DFT results

Q: What does r2SCAN-L give for trigonal Pt₂SnSSe₅ [No. 156] (-1.2% biaxial strain in the (0001) plane)?
A: The theoretical minimum direct band gap is 1.044 eV.

Q: What does GGA-PBEsol give for rhombohedral AlBSb₂ [No. 160]?
A: The θ_D^el is 321.4 K.